Simulation summary

A Zr atom (in Cl2HOZr; bonded to O and 2 Cl, and to 2 O of the surface) of the adsorbed product of the step O-ZrCl3* + H2O → O-ZrCl2(OH)* + HCl (earlier: ZrCl4 binds at O-H and loses Cl as HCl) on OH-terminated α-cristobalite SiO2(101) bearing 4.9 single Si–OH groups per square nanometer (at a coverage of 0.61/nm²) was studied in r²SCAN ΔSCF on r²SCAN+rVV10 geometries (remark: not checked against measurements; the product may have lower forms; less sure for a transition metal in a compound), where its core-level Zr 3d5/2 binding-energy shift (relative to Zr bonded to 4 Cl in gaseous ZrCl4) equals -1.41 eV, its initial-state part of the Zr 3d5/2 shift (relative to Zr bonded to 4 Cl in gaseous ZrCl4) equals -1.07 eV and its final-state (screening) part of the Zr 3d5/2 shift (relative to Zr bonded to 4 Cl in gaseous ZrCl4) equals -0.34 eV.